[HISS] Rb3CrH6 (Fm-3m), (110) surface, 12.3 Å film: E_vac − E_VBM = 5.36 eV
[GGA-PBEsol] WMo2S6, sheet: E_vac − E_VBM = 5.89 eV
[GGA-PBEsol] half-Heusler GeNiTi, (110) surface, thickness t = 11.9 Å: E_vac − E_VBM = 4.22 eV
[SG4] Br4Cl2NiRb2 (I4/mmm), (101) surface, thickness t = 17.3 Å: E_vac − E_VBM = 5.67 eV
[HSE] In3Al2N2P3 (Imm2), (010) surface, 7.7 Å film: E_vac − E_VBM = 5.19 eV
[GGA-PBEsol] SrPb4Se5 (Immm), (010) surface, 6.1 Å film: E_vac − E_VBM = 4.30 eV
[r2SCAN+rVV10] alpha-plumbic oxide, (010) surface, thickness t = 11.9 Å: E_vac − E_VBM = 7.65 eV
[HSE] chromium silicon tritelluride (CrSiTe3) (R-3), sheet, number of layers: 1: E_vac − E_VBM = 5.33 eV
[HSE06+D3] chromium disulfide (CrS2) (R3m), sheet, 3-layer stack (remark: doubtful): E_vac − E_VBM = 6.19 eV
[HSE] CuGa2AsSe2 (Cmc21), (010) surface, 3.4 Å film: E_vac − E_VBM = 5.76 eV
[HSE] InGa4Sb5 (Imm2), (100) surface, 8.8 Å film: E_vac − E_VBM = 4.90 eV
[GGA-PBEsol] HgMgS3Zn (Imm2), (010) surface, thickness t = 8.0 Å: E_vac − E_VBM = 5.84 eV
[r2SCAN+D3(BJ)] GaGeSe (R-3m), sheet, number of layers: 1: E_vac − E_VBM = 5.14 eV
[rVV10] Rb2PtH6 (Fm-3m), (110) surface, 8.9 Å film: E_vac − E_VBM = 5.65 eV
[GGA-PBEsol] AsCuO4 (I41md), (110) surface, thickness t = 9.0 Å: E_vac − E_VBM = 7.59 eV
[DFT-LDA] HgP2 (Pna21), (100) surface, thickness t = 4.9 Å: E_vac − E_VBM = 4.71 eV